DFT results

- terbium iridium bromide (Tb₆IrBr₁₀) in P-1: HSE (remark: 4f levels left out) calculated band gap 0.45 eV
- Pb₂CdTeO₆ in C2/c: r²SCAN nearest neighbours (Te–O) 1.93 Å, nearest neighbours (Cd–O) 2.27 Å, nearest neighbours (Pb–O) 2.46 Å
- La-Zn compound La₂Zn in I4/mmm: r²SCAN log moment slope with log volume 0.63, hydrostatic bulk modulus 36.0 GPa
- Mg2Au4Zn in C2/m: r²SCAN field gradient Vzz (Mg) 1.13 ×10²¹ V/m², field gradient's asymmetry (Mg) 0.21, quadrupole coupling size (Mg) 5.41 MHz, highest NQR line (Mg) 1.61 MHz, field gradient Vzz (Zn) -1.83 ×10²¹ V/m², field gradient's asymmetry (Zn) 0.96
- hafnium titanium platinum nitride (Hf₃TiPt₂N) in Immm: r²SCAN absorption of a small sphere in water (400 to 700 nm) 15 μm²/μm³, absorption of a small sphere in water (700 to 1350 nm) 4.5 μm²/μm³
- Bi-V: r²SCAN+rVV10 unscreened plasma energy of free electrons 10.57 eV, lowest plasmon 15.49 eV, plasmonic quality −ε1/ε2 at 633 nm 1.4, sunlight absorbed by an opaque piece 16 %, daylight through a 10 nm film 18 %, mean interband ε2 from 800 to 2500 nm 19
- Sr2CoScAsO3 in P4/nmm: r²SCAN mean Bader basin volume (Sr) 17.2 Å³, mean Bader basin volume (Co) 13.5 Å³, mean Bader basin volume (Sc) 8.6 Å³, mean Bader basin volume (As) 24.2 Å³, mean Bader basin volume (O) 15.4 Å³
- La₃P₂S in Immm: r²SCAN+rVV10 unscreened plasma energy of free electrons 3.80 eV, least unscreened plasma energy over polarisations 3.74 eV, lowest plasmon 1.28 eV, width of clear window above plasmon 0.46 eV, sunlight absorbed by an opaque piece 63 %, daylight through a 10 nm film 57 %
- Sr4AgAu2 in Cm: r²SCAN states at Fermi level with spin-orbit coupling 0.64 per eV per atom
- C₁₈H₂₀N₈NiO₂ in P-1: r²SCAN+rVV10 mean Bader charge (Ni) 0.80 e, mean Bader charge (C) 0.46 e, mean Bader charge (O) -1.18 e, mean Bader charge (N) -1.40 e, mean Bader charge (H) 0.22 e
- HfTa2Ru in Immm: r²SCAN mean interband ε2 from 800 to 2500 nm 24
- Ga₂Te₂Se in Cc: r²SCAN+rVV10 elastic constant (C46) 0.5 GPa
- calcium iron boride (CaFeB₄) in Cmmm: r²SCAN mean Bader basin volume (Ca) 10.5 Å³, mean Bader basin volume (Fe) 9.8 Å³, mean Bader basin volume (B) 9.0 Å³
- Ca-Mg-Au-Al compound CaMgAuAl in Amm2: r²SCAN permittivity at 633 nm (ε1) -1.3, permittivity at 633 nm (ε2) 18
- MgScInSe3 in Cmcm: r²SCAN+rVV10 electron mass within layers 0.80 m_e, electron density of states mass 2.3 m_e, effective density of conduction states at 300 K 8.5e+19 per cm³, distance to the next conduction band 0.00 eV, hole mass 1.1 m_e, hole mass within layers 0.95 m_e
- Sc4Rh7Si6 in Im-3m: r²SCAN nearest neighbours (Rh–Si) 2.46 Å, nearest neighbours (Sc–Rh) 2.83 Å
- Sn2SeS3 in Pmn21: r²SCAN+rVV10 shifted to the HSE06 gap refractive index at long wavelengths 2.73, electronic permittivity 7.46, refractive index at 589 nm 3.02, birefringence at long wavelengths 0.122, birefringence at 589 nm 0.133, onset of direct absorption at 1 per μm 2.25 eV
- Pb2MnV2O8(OH) in P21/m: r²SCAN+U formation energy -2.00 eV/atom
- Sc6SiBi2 in P-62m: r²SCAN unscreened plasma energy of free electrons 1.57 eV, lowest plasmon 15.01 eV, sunlight absorbed by an opaque piece 55 %, daylight through a 10 nm film 35 %, width of hyperbolic range 0.00 eV, mean interband ε2 from 800 to 2500 nm 21
- PdGeAs4 in P21/c: r²SCAN band centre from the Fermi level (filled shells, As 4s) -10.99 eV, electrons per atom (filled shells, As 4p) 3.3, band centre from the Fermi level (filled shells, As 4p) -3.50 eV
- SrCoF4 in I4/mcm: r²SCAN+U volume 14.2 Å³/atom
- cesium rubidium tantalum telluride (Cs₂RbTaTe₄) in I-42m: r²SCAN+rVV10 electrons per atom (filled shells, Cs 5p) 6.0, band centre from the valence band top (filled shells, Cs 5p) -8.24 eV, electrons per atom (filled shells, Rb 4p) 6.0, band centre from the valence band top (filled shells, Rb 4p) -10.99 eV, electrons per atom (filled shells, Ta 5d) 3.7, band centre from the valence band top (filled shells, Ta 5d) -1.69 eV
- rubidium sodium silver antimonide (RbNa₂Ag₃Sb₂) in R-3m: r²SCAN+rVV10 bulk modulus 28 GPa
- copper titanium sulfide (CuTi₄S₈) in R-3m: r²SCAN mean Bader basin volume (Cu) 11.6 Å³, mean Bader basin volume (Ti) 8.8 Å³, mean Bader basin volume (S) 24.5 Å³